Calculated properties

We ran r2SCAN ΔSCF on an interstitial B atom in Si (charge +1, atom: Si with 1 B at 2.02 Å and 6 Si at 2.51 to 2.52 Å, part of the defect) (remark: such values missed their lab check; one k-point can split like atoms by about 0.3 eV; the frozen core may make Si's shifts 10 to 20% too large) and found that its Si 2p core-electron binding energy shift (ΔCEBE) relative to the pristine lattice is 1.43 eV, its initial-state term of ΔE_B(Si 2p) (defective minus perfect crystal) is 1.40 eV and its screening contribution to the Si 2p binding-energy shift with respect to the pristine crystal is 0.03 eV.
We ran r2SCAN ΔSCF on HSE06 geometries on a Si atom (bonded to 1 O at 1.61 Å, 1 N at 1.78 Å and 2 Si at 2.32 to 2.40 Å; 1.8 Å from the defect's centre; 0.7 Å into the Si from the interface) at an N dangling bond (backed by two Si) (charge +1; 0.2 Å into the Si from the interface) in a stack of SiO2/Si(110) structure after nitridation (remark: atoms' shifts narrowly missed their lab check; one small model of the interface; the defect has rebonded away from its first site; a final state kept from drawing electrons into an empty level; the frozen core made Si's shifts 12% too large in test molecules) and found that its Si 2p binding energy shift with respect to the average in the interior of defect-free silicon is 1.94 eV.
When a Si atom (bonded to 4 O at 1.59 to 1.62 Å; 4.0 Å into the amorphous SiO2 from the interface) in a stack of SiO2 on 3C-SiC(001) is calculated with PBEsol ΔSCF on HSE06 geometries (remark: atoms' shifts narrowly missed their lab check; one small model of the interface; the frozen core made Si's shifts 12% too large in test molecules; includes this model's interface dipole), the core-level Si 2p binding-energy shift (relative to the mean line inside the 3C-SiC) is 2.17 eV, the initial-state part of the Si 2p shift (relative to the mean line inside the 3C-SiC) is 0.56 eV and the final-state (screening) part of the Si 2p shift (relative to the mean line inside the 3C-SiC) is 1.61 eV.